DFT results

ScCuSnSe2Te (Cmcm), Ga_Sn, site fraction 1/6 | PET-OMAD-S (machine-learned potential) | substitutional energy: 0.19 eV
ordered Sn0.1875Ge0.4375Si0.375 (Cm), Ga_Ge (site 2 of 7), site fraction 1/14 | DFT-r2SCAN (remark: doubtful) | substitutional energy: 0.04 eV
W3Mo2S7Se3 (Cm), P substituting for S (site 5 of 7), 1 in 14 | HSE06+D3(BJ) (remark: doubtful: it includes the strain energy of another functional's geometry) | substitutional energy: 2.04 eV
BaC2 (barium dicarbide) (C2/c), Y_Ba, site fraction 1/8 | DFT-r2SCAN | substitutional energy: -0.39 eV
kesterite Cu2ZnSnSe4 (I-4), I substituting for Se, 1 in 20 | DFT-HSE06 (remark: doubtful: it includes the strain energy of another functional's geometry) | substitutional energy: 1.32 eV
stannite-type CZGeS, Si_Cu, site fraction 1/10 | DFT-r2SCAN | substitutional energy: 3.16 eV
Sr3Zn2Sn2 (C2/m), Ca_Sr (12-fold site), site fraction 1/15 | BEEF-vdW (remark: doubtful: it includes the strain energy of another functional's geometry) | substitutional energy: 0.21 eV
Ti2CuAl (P3m1), Si_Al (next to 6 Al, 3 Cu and 3 Ti), site fraction 1/8 | DFT-PBEsol | substitutional energy: -0.04 eV
calcium metagermanate wollastonite (P-1), Te_Ge (site 2 of 3), site fraction 1/6 | BEEF-vdW (remark: doubtful: it includes the strain energy of another functional's geometry) | substitutional energy: 2.68 eV
stannite-type copper cobalt tin selenide, Zn_Cu, site fraction 1/8 | r2SCAN+rVV10 | substitutional energy: -0.46 eV
MoNi2Si3 (R3m), Re_Mo, site fraction 1/4 | BEEF-vdW (remark: doubtful: it includes the strain energy of another functional's geometry) | substitutional energy: 0.61 eV
La3Pt4 (R-3), Y_La, site fraction 1/12 | PET-MAD-S 1.6 (machine-learned potential) | substitutional energy: -0.08 eV
Rb2GeCl4Br2 (I4/mmm), S_Cl, site fraction 1/16 | r2SCAN+rVV10 | substitutional energy: 3.09 eV
Zr3AlC2 MAX phase (P63/mmc), Mg_Al, site fraction 1/6 | DFT-r2SCAN | substitutional energy: 1.03 eV
Hf2TiGa2 (P4/mbm), Si_Ga, site fraction 1/12 | DFT-r2SCAN | substitutional energy: -0.72 eV
ordered SnMoS3.5Te0.5 (Cm), Nb_Mo, site fraction 1/6 | PET-OMat-S (machine-learned potential) | substitutional energy: -0.80 eV